Computed values

cubic La3Cu4In4 (space group No. 217); PET-OMat-S (machine-learned potential); shear modulus (Hill average): 23.57 GPa; Young's modulus (Hill average): 63.20 GPa; elastic constant C11: 87.61 GPa; elastic constant C12: 55.34 GPa; elastic constant C44: 30.39 GPa; Poisson's ratio (Hill average): 0.341
tetragonal SrLaCu2Ge12 (space group No. 139); PET-OMat-S (machine-learned potential); volume: 21.0 Å³/atom